First-principles data

Crystal & System & Method & Remark & 0 K thermochemical threshold energy [eV] \\
\hline
the gas-phase ion-pair formation e⁻ + SBr2 → SBr⁺ + Br⁻ + e⁻ & - & PBE0-D3(BJ)//ωB97X-D3(BJ) & not checked against measurements & 8.15 \\
the gas-phase ion-pair formation e⁻ + MoO2Et → MoO2⁻ + C2H5⁺ + e⁻ & - & r2SCAN-D4//ωB97X-D3(BJ) & not checked against measurements & 9.32 \\
electron-impact production of O⁺ from gaseous CrO with neutral Cr and 2 free electrons in the final state & - & r2SCAN-D4//ωB97X-D3(BJ) & not checked against measurements & 18.36 \\
the gas-phase dissociative ionization e⁻ + Ni(EtCp)(OH) → Ni(OH)⁺ + EtCp + 2 e⁻ & - & ωB97M-V//ωB97X-D3(BJ) & not checked against measurements & 11.75 \\
gas-phase ion-pair formation e⁻ + Bi(NMe2)2 → Bi(NMe2)⁺ + NMe2⁻ + e⁻ & - & ωB97M-V//ωB97X-D3(BJ) & not checked against measurements & 7.86 \\
the gas-phase dissociative electron attachment e⁻ + HfClBr → HfCl + Br⁻ & - & r2SCAN-D4//ωB97X-D3(BJ) & not checked against measurements & 1.41 \\
the gas-phase dissociative electron attachment e⁻ + RuH2 → RuH + H⁻ & - & PBE0-D3(BJ)//ωB97X-D3(BJ) & not checked against measurements & 1.92 \\
dissociative electron capture by gaseous CoCl3 to give CoCl2⁻ and atomic chlorine & - & CCSD(T)//ωB97X-D3(BJ) & not checked against measurements & -0.66 \\
gas-phase dissociative electron attachment e⁻ + MeCpH → MeCp⁻ + H & parent molecule: 1-methylcyclopentadiene & B2GP-PLYP-D3(BJ)//ωB97X-D3(BJ) & not checked against measurements & 1.70 \\
the gas-phase dissociative ionization e⁻ + SnMe3(OH) → SnMe2(OH)⁺ + CH3 + 2 e⁻ & - & CCSD(T)//ωB97X-D3(BJ) & not checked against measurements & 9.60 \\
gas-phase reaction e + OsO4 → OsO3 + O⁺ + 2e & - & B2GP-PLYP-D3(BJ)//ωB97X-D3(BJ) & not checked against measurements & 18.46 \\
gas-phase dissociative ionization e⁻ + SiI(NMe2) → SiI⁺ + NMe2 + 2 e⁻ & - & CCSD(T)//ωB97X-D3(BJ) & not checked against measurements & 11.12 \\
gas-phase reaction e + MoO2ClBr → MoO2Br + Cl⁺ + 2e & - & B2GP-PLYP-D3(BJ)//ωB97X-D3(BJ) & not checked against measurements & 17.26 \\
gas-phase ion-pair formation e⁻ + Ni(MeCp)H → NiH⁺ + MeCp⁻ + e⁻ & - & B2GP-PLYP-D3(BJ)//ωB97X-D3(BJ) & not checked against measurements & 9.56 \\
gas-phase ion-pair formation e⁻ + Si(allyl)Me3 → SiMe3⁺ + allyl⁻ + e⁻ & - & r2SCAN-D4//ωB97X-D3(BJ) & not checked against measurements & 8.84 \\
the gas-phase dissociative ionization e⁻ + AlH2(NEtMe) → AlH(NEtMe)⁺ + H + 2 e⁻ & - & r2SCAN-D4//ωB97X-D3(BJ) & not checked against measurements & 9.78 \\